Computed values

[PET-MAD-S 1.6 (machine-learned potential)] Zr2CN (P4/mmm), ε_biax = +1.5% in the (100) plane: E_strain = 7.991 meV per atom, ⟨σ_∥⟩ (tension positive) = 6.662 GPa
[RPBE] Pb4SnSe5 (I4/mmm), ε_biax = +2% in the (001) plane: E_strain = 8.120 meV per atom, ⟨σ_∥⟩ (tension positive) = 1.930 GPa
[PET-MAD-S 1.6 (machine-learned potential)] Mo2As2O (R-3m), +1.5% uniaxial strain parallel to [0001]: E_strain = 2.158 meV per atom, applied uniaxial stress (σ > 0 for tension) = 2.234 GPa
[PET-OMat-S (machine-learned potential)] In3GaTe4, ultrathin sheet, biaxially strained in plane by +3%: E_strain = 11.91 meV per atom, average in-plane stress (tensile positive) = 1.456 N/m
[DFT (PBEsol)] MgCdZnO3 (P-3m1), ε_biax = +1% in the (11-20) plane: E_strain = 1.549 meV per atom, ⟨σ_∥⟩ (tension positive) = 2.670 GPa
[DFT (PBEsol)] Si2GeO6 (C2), ε_biax = +2.4% in the (001) plane: E_strain = 2.923 meV per atom, ⟨σ_∥⟩ (tension positive) = 1.681 GPa
[vdW-DF-cx] wurtzite cadmium sulphide (P63mc), +2% biaxial strain in (10-10), no Poisson relaxation: E_strain = 7.963 meV per atom, ⟨σ_∥⟩ (tension positive) = 2.424 GPa
[rev-vdW-DF2] PdSeS (Pca21), ε_biax = +0.8% in the (001) plane (remark: doubtful): E_strain = -0.211 meV per atom
[SevenNet-0 (machine-learned potential)] orthorhombic molybdenum digermanide, uniaxially strained by +3% along [001], zero transverse strain: E_strain = 9.502 meV per atom, applied uniaxial stress (σ > 0 for tension) = 5.824 GPa
[DFT (PBE)] GeSe (germanium selenide), ultrathin sheet, +0.75% uniaxial strain along the shortest lattice vector: E_strain = 0.211 meV per atom, σ_2D (uniaxial, tensile positive) = 0.242 N/m
[MACE-MPA-0 (machine-learned potential)] ZnSnO3 (C2/m), +2.25% shear strain between [100] and [010]: E_strain = 1.306 meV per atom, τ = 1.457 GPa
[PET-OMat-S (machine-learned potential)] α-zirconium, ε_biax = +1.5% in the (10-10) plane: E_strain = 4.034 meV per atom, ⟨σ_∥⟩ (tension positive) = 1.896 GPa
[PET-OMAD-S (machine-learned potential)] Ge3Si3N8 (C2), -1% uniaxial strain along [001]: E_strain = 0.637 meV per atom, applied uniaxial stress (σ > 0 for tension) = -1.972 GPa
[DFT (PBE)] WS2, sheet, +2% uniaxial strain in its plane, at right angles to a shortest lattice vector, other dimensions held: E_strain = 5.272 meV per atom, σ_2D (uniaxial, tensile positive) = 2.821 N/m
[DFT (LDA)] Pb3Sn2S5 (C2/m), +1.12% shear deformation between [100] and [010]: E_strain = 0.198 meV per atom, τ = 0.228 GPa
[DFT (PBE)] Ga3AlN4 (P-43m), +2% biaxial strain in the (110) plane: E_strain = 11.21 meV per atom, ⟨σ_∥⟩ (tension positive) = 7.547 GPa
[PET-OMAD-S (machine-learned potential)] In2Ga3Al3N8 (Pm), ε_biax = +0.5% in the (100) plane: E_strain = 0.505 meV per atom, ⟨σ_∥⟩ (tension positive) = 1.384 GPa
[DFT (PBEsol)] Au5Ga (R32), ε_biax = +2% in the (11-20) plane (remark: doubtful): E_strain = 3.664 meV per atom
[SevenNet-l3i5 (machine-learned potential)] AgCrO2 (silver chromite) (C2/m), ε_biax = -1.5% in the (010) plane (remark: doubtful): E_strain = 4.593 meV per atom, ⟨σ_∥⟩ (tension positive) = -3.912 GPa
[DFT (r2SCAN)] MgAlPO5 (P21/c), +3.38% shear deformation between [010] and [001]: E_strain = 2.155 meV per atom, τ = 1.645 GPa
[EAM (force field)] Ni2Cu3 (R-3m), +2% uniaxial strain along [0001]: E_strain = 3.475 meV per atom, applied uniaxial stress (σ > 0 for tension) = 4.966 GPa
[DFT (LDA)] InGaSeTe (R3m), ε_biax = -3% in the (0001) plane: E_strain = 15.29 meV per atom, ⟨σ_∥⟩ (tension positive) = -3.034 GPa
[MACE-MPA-0 (machine-learned potential)] zircon-type scandium phosphate (I41/amd), +2% biaxial strain in (001), no Poisson relaxation: E_strain = 6.575 meV per atom, ⟨σ_∥⟩ (tension positive) = 4.521 GPa
[Stillinger-Weber (force field)] CdHgSe2 (R3m), -2% biaxial strain in the (0001) plane: E_strain = 7.194 meV per atom, ⟨σ_∥⟩ (tension positive) = -2.108 GPa